DFT results

Compound; System; Method; Remark; s-orbital spin population in the atom's PAW sphere [electrons]; p-orbital spin population in the atom's PAW sphere [electrons]; d-orbital spin population in the atom's PAW sphere [electrons]
a-InGaZnO4 (cooling rate 3 K/ps); "In atom (neighbours O at 2.10, 2.11, 2.19, 2.26, 2.32 and 2.51 Å; nearest metal Ga at 3.22 Å; 4.41 Å from the defect) at interstitial H (charge 0; as H on metal; nearest metals Zn at 1.7 Å, Zn at 1.8 Å, Ga at 2.9 Å, Zn at 3.4 Å and Zn at 3.5 Å)"; r2SCAN; "a learned potential made the glass; this form is never the stable one in HSE06"; -0.003; -0.001; 0.003